Calculated properties

Crystal	Symmetry	System	Method	Remark	Result
LaU2O6 (lanthanum uranium oxide)	P21	-	HSE06	-	calculated minimum direct band gap 1.82 eV
Ga2GePo	I-42d	-	r2SCAN+rVV10	-	PDOS(E_F) of gallium 4s orbitals per eV per atom of Ga 0.00; PDOS(E_F) of gallium 4p orbitals per eV per atom of Ga 0.00; PDOS(E_F) of germanium 4s orbitals per eV per atom of Ge 0.00; PDOS(E_F) of germanium 4p orbitals per eV per atom of Ge 0.002; PDOS(E_F) of polonium 6p orbitals per eV per atom of Po 0.002
Mg-Al compound MgAl2	I41/amd	-	r2SCAN	-	hyperbolic bandwidth 0.00 eV; avg. Im ε_inter for λ from 800 to 2500 nm 62
La2CoScO6 (lanthanum cobalt scandium oxide)	Fm-3m	-	r2SCAN+U	-	energy above hull (E_hull) 44 meV per atom; crystal density 6.68 g/cc
HfNb5Mo4	P4/mmm	-	r2SCAN	-	plasma frequency ω_p 5.76 eV; Fermi velocity v_F (rms) 4.78 ×10⁵ m/s; bulk resistivity × electron mean free path 7.94 ×10⁻¹⁶ Ω m²; minimum plasma frequency 4.21 eV; Drude plasma energy (maximum over directions) 6.39 eV; resistivity–mean free path product along the best axis 6.32 ×10⁻¹⁶ Ω m²
Mn3Ge (manganese germanide)	Pmmn	-	r2SCAN	-	L* 76; redness (a*) 0.00; CIELAB yellow-blue coordinate b* 2; colour coordinate C* (CIELAB) 2
Fr2PdTe2	Immm	-	r2SCAN+rVV10	-	distance between the nearest palladium and tellurium atoms 2.67 Å; distance between the nearest francium and tellurium atoms 3.87 Å
C5H7NO5S	P21/c	-	r2SCAN+rVV10	-	distance between the nearest carbon and hydrogen atoms 1.08 Å; distance between the nearest carbon and oxygen atoms 1.20 Å; distance between the nearest oxygen and nitrogen atoms 1.38 Å; distance between the nearest oxygen and sulfur atoms 1.43 Å
Mg-Rh-Sn compound MgRh2Sn2	P4/mbm	-	r2SCAN	metallic, and in good metals electrons carry most of the heat	Pugh ratio (K/G) 3.03; longitudinal sound velocity v_L 4.71 km s⁻¹; speed of sound (transverse waves) 2.26 km s⁻¹; average sound speed v_avg 2.54 km s⁻¹; θ_D 288 K; minimum phonon thermal conductivity 0.75 W m-1 K-1
Y-Cu-Sn compound Y2CuSn3	Fmmm	119Sn Mössbauer spectrum	r2SCAN	-	mean isomer shift δ with respect to CaSnO3 or SnO2 1.73 mm/s
Tl2UCl5F	Cm	-	r2SCAN+rVV10	-	occupation n_6s per Tl atom 2.0; mean energy of the filled thallium 6s states measured from the valence band edge -4.70 eV; occupation n_6p per Tl atom 0.5; mean energy of the filled thallium 6p states measured from the valence band edge -3.95 eV; occupation n_6d per U atom 1.6; mean energy of the filled uranium 6d states measured from the valence band edge -4.68 eV
Ca-Pd-Pt compound Ca4Pd2Pt	R-3m	-	r2SCAN	-	bare intraband plasma frequency ħω_p 3.24 eV; ħω of the lowest plasmon 9.79 eV; negative of the ratio of the real to the imaginary part of the permittivity at 633 nm 0.36; solar absorptance α_s (opaque) 40 %; VLT (10 nm film) 35 %; hyperbolic bandwidth 0.00 eV
Ce-Ir-Sn compound CeIr2Sn2	P4/nmm	-	r2SCAN	-	bulk modulus K 135 GPa
La-Rh-Pt compound La3Rh7Pt2	R-3m	-	r2SCAN	-	plasma frequency ω_p 3.12 eV; Fermi velocity v_F (rms) 3.13 ×10⁵ m/s; bulk resistivity × electron mean free path 16.9 ×10⁻¹⁶ Ω m²; minimum plasma frequency 2.80 eV; Drude plasma energy (maximum over directions) 3.27 eV; resistivity–mean free path product along the best axis 16.0 ×10⁻¹⁶ Ω m²
CaPuO2Br	P21/m	-	r2SCAN shifted to the HSE06 gap	-	refractive index in the long-wavelength limit 1.93; high-frequency dielectric constant 3.73; n(589 nm) 2.02; Δn(λ → ∞) 0.098; birefringence (λ = 589 nm) 0.184; direct-transition absorption onset at α = 1 × 10⁴ cm⁻¹ 2.61 eV
Ti10GeBi6	P-31m	-	r2SCAN	-	Curie temperature 31 K; mean-field ordering temperature 54 K; asymptotic Curie temperature -16 K; total magnon bandwidth W_mag 259 meV
NaCuZrSeS2	Cmcm	-	r2SCAN + spin-orbit coupling	-	r2SCAN+SOC band gap 0.57 eV
NbNiAs2 (niobium nickel arsenide)	Pnma	-	r2SCAN	-	absorption cross section per particle volume (C_abs/V) for a small sphere immersed in water, 400 to 700 nm 12 μm²/μm³; absorption cross section per particle volume (C_abs/V) for a small sphere immersed in water, 700 to 1350 nm 4.9 μm²/μm³
SrVO3	P-1	-	r2SCAN+U	-	Sr-site V_zz 8.35 ×10²¹ V/m²; η of the EFG at Sr 0.38; Sr quadrupolar coupling magnitude 61.6 MHz; highest Sr NQR frequency 10.1 MHz; V-site V_zz 5.00 ×10²¹ V/m²; η of the EFG at V 0.34
La-Ni-Cu-In compound LaNiCuIn5	Imm2	-	r2SCAN	-	distance between the nearest nickel and indium atoms 2.54 Å; distance between the nearest copper and indium atoms 2.57 Å; distance between the nearest lanthanum and copper atoms 3.39 Å
V-W-Fe compound V4WFe	P4/mmm	-	r2SCAN	-	crystal density 9.14 g/cc
AuP2 (gold phosphide)	C2/c	-	r2SCAN	-	reflectance dip wavelength 670 nm; R at the reflectance dip 32 %
CaZn9Al2	I41/amd	-	r2SCAN	-	Re(ε) at 633 nm -21; imaginary part of the dielectric constant at a wavelength of 633 nm 41
C21H14N2O3	P21	-	r2SCAN+rVV10 shifted to the HSE06 gap	-	direct-transition absorption onset at α = 1 × 10⁴ cm⁻¹ 3.69 eV; calculated absorption edge offset above E_g 0.06 eV; direct-transition absorption onset at α = 10 × 10⁴ cm⁻¹ 3.69 eV; direct absorption coefficient at 589 nm 0.00 per μm; ideal solar conversion efficiency of a 0.5 micron thick PV cell without phonon-assisted absorption 0.6 %